formula; space group; lab value; functional; result
Sr2SnS3F2; Pnma, #62; -; PBE+D3; E_f -2.26 eV per atom
bcc iron; Im-3m, #229; C44 = 116 GPa (bcc, 250 K); DFT (PBE); "C33 284 GPa; C44 105 GPa; C66 105 GPa"
CaO (calcia); -; bulk modulus = 114 GPa (rocksalt, adiabatic); hybrid DFT (HSE06); bulk elastic modulus 114 GPa
monticellite (calcium magnesium orthosilicate); -; bulk modulus = 113 GPa (monticellite, 300 K); HSE06+D3; bulk elastic modulus 116 GPa
YBCO-124 (Ba2YCu4O8); -; -; DFT-LDA; "C33 210 GPa; C44 21.0 GPa; C66 61.7 GPa"
γ-InSe; R3m; -; r²SCAN+rVV10; energy of cohesion 3.33 eV per atom
CrP4 (chromium tetraphosphide); C2/c, #15; -; rVV10; E_f -0.24 eV per atom
marcasite-type iron diselenide; Pnnm, #58; Debye temperature = 366 K (calorimetric, near 0 K, from T^3 law); r²SCAN+rVV10; "longitudinal sound speed cl 6.09 km s⁻¹; transverse elastic wave velocity 3.79 km s⁻¹; Debye temperature (ΘD) 489 K"